r²SCAN gives Rh6Zr5Mg (Immm) a bulk resistivity times mean free path along the axis where the product is largest of 18.0 ×10⁻¹⁶ Ω m².
r²SCAN predicts that SnCuPd6 (P4/mmm) has a bulk resistivity times mean free path along the axis where the product is largest of 10.5 ×10⁻¹⁶ Ω m².
r²SCAN predicts that InRhHf4 (P4/mmm) has a bulk resistivity times mean free path along the axis where the product is largest of 45.0 ×10⁻¹⁶ Ω m².
r²SCAN predicts that Sr6Mg2In (Fmmm) has a bulk resistivity times mean free path along the axis where the product is largest of 29.2 ×10⁻¹⁶ Ω m² and a current spin polarisation P of 15 %.
r²SCAN gives Ir3RhY4 (P4/mmm) a bulk resistivity times mean free path along the axis where the product is largest of 25.4 ×10⁻¹⁶ Ω m² and a current spin polarisation P of 11 %.
r²SCAN predicts that Au8Ag2Y (C2/m) has a bulk resistivity times mean free path along the axis where the product is largest of 19.8 ×10⁻¹⁶ Ω m².
r²SCAN predicts that AuSr2Si (Amm2) has a bulk resistivity times mean free path along the axis where the product is largest of 77.6 ×10⁻¹⁶ Ω m².
r²SCAN gives Ca2ZrTaN4 (P2/m) a bulk resistivity times mean free path along the axis where the product is largest of 19.9 ×10⁻¹⁶ Ω m².
r²SCAN gives Sc4SiC2Sb (P-6m2) a bulk resistivity times mean free path along the axis where the product is largest of 213 ×10⁻¹⁶ Ω m².
r²SCAN gives Ti2V3B6 (Cmmm) a bulk resistivity times mean free path along the axis where the product is largest of 34.3 ×10⁻¹⁶ Ω m².
r²SCAN predicts that Ni8Si2P (C2/m) has a bulk resistivity times mean free path along the axis where the product is largest of 28.8 ×10⁻¹⁶ Ω m².
r²SCAN gives CdAm6Si2S14 (P3) a bulk resistivity times mean free path along the axis where the product is largest of 591 ×10⁻¹⁶ Ω m² and a current spin polarisation P of 100 %.
r²SCAN predicts that GaAu2Cu5 (I4/mmm) has a bulk resistivity times mean free path along the axis where the product is largest of 9.37 ×10⁻¹⁶ Ω m².
r²SCAN gives AlNi8Ge2 (C2/m) a bulk resistivity times mean free path along the axis where the product is largest of 10.8 ×10⁻¹⁶ Ω m².
r²SCAN gives Mn2VTa (P4/mmm) a bulk resistivity times mean free path along the axis where the product is largest of 17.5 ×10⁻¹⁶ Ω m².
r²SCAN gives AuAgPt2Ba6 (R3) a bulk resistivity times mean free path along the axis where the product is largest of 65.9 ×10⁻¹⁶ Ω m².
r²SCAN gives InPd6Ca5 (Immm) a bulk resistivity times mean free path along the axis where the product is largest of 21.2 ×10⁻¹⁶ Ω m².
r²SCAN predicts that Ni3Sc8 (C2/m) has a bulk resistivity times mean free path along the axis where the product is largest of 54.1 ×10⁻¹⁶ Ω m² and a current spin polarisation P of 15 %.
r²SCAN gives Mg2AuZn (P21/m) a bulk resistivity times mean free path along the axis where the product is largest of 15.5 ×10⁻¹⁶ Ω m².
r²SCAN gives ZnAgY (P6_3/mmc) a bulk resistivity times mean free path along the axis where the product is largest of 10.9 ×10⁻¹⁶ Ω m².
r²SCAN gives Ga2PdIrSr (P4/nmm) a bulk resistivity times mean free path along the axis where the product is largest of 34.9 ×10⁻¹⁶ Ω m².
r²SCAN predicts that YIrAl4 (Cmcm) has a bulk resistivity times mean free path along the axis where the product is largest of 42.8 ×10⁻¹⁶ Ω m².
r²SCAN gives SnGa3Pd (P2_1/m) a bulk resistivity times mean free path along the axis where the product is largest of 19.6 ×10⁻¹⁶ Ω m².
r²SCAN gives PdNb9As7 (P-6) a bulk resistivity times mean free path along the axis where the product is largest of 74.8 ×10⁻¹⁶ Ω m².
r²SCAN gives Ga3MoTi2 (Cmmm) a bulk resistivity times mean free path along the axis where the product is largest of 34.0 ×10⁻¹⁶ Ω m².
r²SCAN predicts that Co3Y2Si5 (Ibam) has a bulk resistivity times mean free path along the axis where the product is largest of 27.3 ×10⁻¹⁶ Ω m² and a current spin polarisation P of 13 %.
r2SCAN+rVV10 predicts that Eu2NaSe3 (Immm) has a bulk resistivity times mean free path along the axis where the product is largest of 81.1 ×10⁻¹⁶ Ω m² and a current spin polarisation P of 100 %.
r²SCAN gives Mn4CrTi3 (P4/mmm) a bulk resistivity times mean free path along the axis where the product is largest of 16.8 ×10⁻¹⁶ Ω m² and a current spin polarisation P of -15 %.
r²SCAN predicts that Ag4Y (I4/m) has a bulk resistivity times mean free path along the axis where the product is largest of 18.5 ×10⁻¹⁶ Ω m².
r2SCAN+rVV10 predicts that Bi5In5La2 (C2/m) has a bulk resistivity times mean free path along the axis where the product is largest of 55.6 ×10⁻¹⁶ Ω m².
r²SCAN gives MnFeZn6 (P4/mmm) a bulk resistivity times mean free path along the axis where the product is largest of 11.3 ×10⁻¹⁶ Ω m² and a current spin polarisation P of 74 %.
r²SCAN predicts that Al2Au3Pd (C2/m) has a bulk resistivity times mean free path along the axis where the product is largest of 16.6 ×10⁻¹⁶ Ω m².